First-principles data

formula; symmetry; case; method; median group speed of heat-carrying modes in the direction of best heat conduction [km/s]; median lifetime of phonons carrying heat along the best-conducting direction [ps]
Ni(O2)F; C2221; temp. 300 K; r²SCAN+U; 3.0; 0.95